Calculated properties

| formula | space group | method | compression modulus [GPa] |
|---|---|---|---|
| PbSi7C2Ge6 | Imm2 | MACE-MPA-0 (machine-learned potential) | 74 |
| Hf2SnSSe5 | Cm | rVV10 | 35 |